r2SCAN meta-GGA run on Ti3Si [I4/mmm] finished: interband ε2 (0.5 eV) = 71, interband ε2 (0.75 eV) = 64, interband ε2 (1 eV) = 44, interband ε2 (1.25 eV) = 31, interband ε2 (1.5 eV) = 23, interband ε2 (2 eV) = 20
r2SCAN meta-GGA run on Ti10PtSb5 [I422] finished: volume = 18.1 Å³ per atom
r2SCAN meta-GGA run on BaCa2Ga [Cmcm] finished: net moment = 0.24 μB per atom
r2SCAN meta-GGA run on Ni14GeSi [P4/mmm] finished: net moment = 0.48 μB per atom